DFT results

Within DFT (PBEsol), intermetallic TiW₃ (Fm3̄m, #225) is found to have a B_0 of 266 GPa. Hf6Pd16Ga7 (Fm-3m) was studied in r2SCAN meta-GGA, where its shear elastic modulus equals 58 GPa and its elastic modulus equals 156 GPa. Y₄WN₄ (yttrium tungsten nitride) (P4/nmm, #129) was studied in r2SCAN meta-GGA, where its average volume per atom equals 14.8 Å³/atom. Ir₄GeSb₃ (P2₁/m, #11) was studied in r2SCAN meta-GGA (remark: with spin-orbit coupling), where its decomposition energy (negative if stable) equals 103 meV per atom.